Simulation summary

Q: What does Stillinger-Weber (force field) give for Zn4TeSeS2 (Cm) (1 + 1 superlattice)?
A: The θD from elastic constants is 317.9 K.